W4Hf5 (No. 164) by DFT-PBEsol => density of states N(E) averaged over approximately E_F ± 0.2 eV 1.198 states/eV per atom